{"formula": "lithium nickel cobalt oxide Li3NiCo2O6", "sg": "C2/m", "xc": "HSE06", "highest Ni on-site moment magnitude within atom-centered spheres [μ_B]": 0.87}
{"formula": "hexagonal delafossite silver ferrite", "xc": "r²SCAN+U", "elastic constant C11 [GPa]": 223, "elastic constant C12 [GPa]": 82.5, "elastic constant C13 [GPa]": 92.3, "elastic constant C33 [GPa]": 406, "elastic constant C44 [GPa]": 11.6}
{"formula": "Ba3Pb2SbO9", "sg": "P-1", "xc": "r2SCAN", "Bader partial charge averaged over Ba sites [e]": 1.60, "Bader partial charge averaged over Pb sites [e]": 1.95, "Bader partial charge averaged over Sb sites [e]": 2.95, "Bader partial charge averaged over O sites [e]": -1.29}
{"formula": "Ca2Zn6Ga intermetallic", "sg": "P-3m1", "xc": "r2SCAN", "perceptual lightness L*": 87, "a*": 3, "CIELAB b*": 4, "chroma in the CIE L*a*b* colour space": 5}
{"formula": "rubidium calcium copper hydride RbCaCuH4", "sg": "P2_1/m", "xc": "r2SCAN", "E_form [eV/atom]": -0.42}
{"formula": "RbIBr4", "sg": "C2/c", "xc": "r²SCAN+rVV10", "Bader partial charge averaged over Rb sites [e]": 0.87, "Bader partial charge averaged over I sites [e]": 0.81, "Bader partial charge averaged over Br sites [e]": -0.42}
{"formula": "InI2F", "sg": "Immm", "xc": "r²SCAN+rVV10", "me* [m_e]": 0.46}
{"formula": "VNiRuGa", "sg": "F-43m", "xc": "r2SCAN", "electron occupation of the 3d subshell per vanadium atom": 3.8, "DOS-weighted average of E − EF over occupied V 3d states [eV]": -2.30, "electron occupation of the 3d subshell per nickel atom": 8.8, "DOS-weighted average of E − EF over occupied Ni 3d states [eV]": -2.73, "electron occupation of the 4d subshell per ruthenium atom": 7.5, "DOS-weighted average of E − EF over occupied Ru 4d states [eV]": -2.94}
{"formula": "Rb2Np3HfO12", "sg": "R-3m", "xc": "r²SCAN+U", "nearest-neighbour Np–O distance [angstrom]": 1.98, "nearest-neighbour Hf–O distance [angstrom]": 2.07, "nearest-neighbour Rb–O distance [angstrom]": 3.36}
{"formula": "Mn6CoIr", "sg": "Cmmm", "xc": "r2SCAN", "E_form [eV/atom]": -0.22}
{"formula": "barium silver selenide Ba2Ag8Se7", "sg": "Pmn2_1", "xc": "r2SCAN", "VB1–VB2 splitting [eV]": 0.00}
{"formula": "Li2SrP2O7", "sg": "R32", "xc": "r2SCAN", "average volume per atom [Å^3/atom]": 14.2}
{"formula": "In3O4F", "sg": "Cc", "xc": "r2SCAN", "Vzz(F) [×10²¹ V/m²]": -7.99, "ηQ(F)": 0.67}
{"formula": "Y4IrTe", "sg": "Pnma", "xc": "r2SCAN", "Bader partial charge averaged over Y sites [e]": 1.24, "Bader partial charge averaged over Ir sites [e]": -3.19, "Bader partial charge averaged over Te sites [e]": -1.78}
{"formula": "iron thiogallate (FeGa2S4)", "sg": "I-4", "xc": "r2SCAN", "Pugh's ratio B/G": 2.17, "longitudinal sound velocity vL [km/s]": 4.61, "transverse sound velocity [km/s]": 2.46, "average sound velocity [km/s]": 2.75, "TD [K]": 296, "minimum lattice contribution to the thermal conductivity [W/(m·K)]": 0.69}
{"formula": "Ca4YZn5 intermetallic", "sg": "P4/mmm", "xc": "r2SCAN", "bulk modulus K [GPa]": 41}